DFT results

1. monoclinic BiGaIn2 [P21/m, monoclinic]: r2SCAN+rVV10 (ρλ)_max (worst transport axis) 13.1 ×10⁻¹⁶ Ω m²
2. Ti2Rh5Ir [Amm2]: r²SCAN abs. cross section per particle volume (small sphere in water, 400–700 nm) 5.7 μm²/μm³, abs. cross section per particle volume (small sphere in water, 700–1350 nm) 3.2 μm²/μm³
3. monoclinic CrCaSiO5 [C2/c, monoclinic]: r2SCAN+U me* (DOS) 4.2 m_e, effective density of states in the conduction band at 300 K 2.2e+20 cm^-3, energy separation to the next conduction band of the same spin 0.01 eV, separation between Ec↑ and Ec↓ 2.03 eV, hole effective mass mh* 0.45 m_e, hole density-of-states effective mass 1.8 m_e
4. tetragonal InLa5Te4 [I4/m, tetragonal]: HSE calculated bandgap 0.00 eV
5. monoclinic Ga8Ag2Ir [C2/m, monoclinic]: r²SCAN silver electric field gradient (Vzz) 6.17 ×10²¹ V/m², EFG asymmetry (Ag) 0.75
6. Eu(BF4)2 [C2/m]: r²SCAN shortest B–F bond length 1.39 Å, shortest Eu–F bond length 2.53 Å
7. tetragonal CuCa3ON2 [P4/mmm, tetragonal]: r²SCAN bulk modulus B 100 GPa
8. V4P2N [Pbam]: r²SCAN elastic tensor component C44 118 GPa, elastic tensor component C55 166 GPa, elastic tensor component C66 153 GPa
9. monoclinic Bi2AuPdBa [P21/m, monoclinic]: r2SCAN+rVV10 shortest Pd–Bi bond length 2.73 Å, shortest Au–Bi bond length 2.89 Å, shortest Ba–Au bond length 3.41 Å
10. cubic InNiCoNb [F-43m, cubic]: r²SCAN logarithmic volume derivative of the magnetic moment 0.97, bulk modulus 171 GPa
11. tetragonal Pt3CrLa2As4 [P-4m2, tetragonal]: r²SCAN magnitude of the spin contribution to the chromium magnetic moment in the presence of SOC 3.50 μB
12. orthorhombic RhZrSc [Cmcm, orthorhombic]: r²SCAN n(Sc 3d) per atom summed over filled states 1.7, mean energy of the filled scandium 3d states measured from the Fermi level -2.20 eV, n(Zr 4d) per atom summed over filled states 3.2, mean energy of the filled zirconium 4d states measured from the Fermi level -1.92 eV, n(Rh 4d) per atom summed over filled states 8.4, mean energy of the filled rhodium 4d states measured from the Fermi level -2.97 eV